First-principles data

HSE06 run on Sm3VO7 [P2_1/c, #14] (remark: 4f levels left out) finished: calculated Eg = 3.63 eV
r2SCAN run on BaMgThTiO6 [Pc, #7] finished: calculated Eg = 3.61 eV
TASK run on Ba8Al16O31 [P1, #1] finished: calculated Eg = 4.27 eV
G0W0 with spin-orbit coupling run on LiTi4Ru6SnSb3 [R3m] finished: calculated Eg = 0.64 eV
HSE06 run on MnTe (manganese monotelluride) [P4/nmm, #129] finished: calculated Eg = 2.12 eV; vs measured: MnTe (hexagonal, P63/mmc): optical gap = 1.25 eV (300 K, optical absorption and reflection)
r2SCAN+rVV10 run on W3BS8 [Pmc2_1, #26] finished: calculated Eg = 1.92 eV
DD-r2SCANH with spin-orbit coupling run on ZnGeTeO6 [P321, #150] finished: calculated Eg = 3.77 eV
HSE06 run on K2(NO3)(N3) [Pmc2_1, #26] finished: calculated Eg = 3.31 eV
HSE06 run on Si2AsP [R3m] finished: calculated Eg = 0.83 eV
r2SCAN run on Na3Li3Fe2F12 fluoride garnet finished: calculated Eg = 2.91 eV
HSE06 run on K6Mg3As4S13 [R3c, #161] finished: calculated Eg = 3.20 eV
r2SCANh run on Pb4La4Ti7O24 [Cmce, #64] finished: calculated Eg = 2.53 eV
r2SCAN run on Gd2AsO2 [Cmce, #64] finished: calculated Eg = 0.92 eV
r2SCAN+U+rVV10 run on NiO (nickelous oxide) [Fm-3m, #225] finished: calculated Eg = 3.45 eV; vs measured: band gap = 4.0 eV (NaCl type, approximate experimental value)
PBEsol run on Zr3Al2 [P4_2/mnm, #136] finished: calculated Eg = 0.00 eV; vs measured: band gap = 0 eV (metallic, no gap)
HSE06 run on ZrSnTe3 [R-3, #148] finished: calculated Eg = 0.45 eV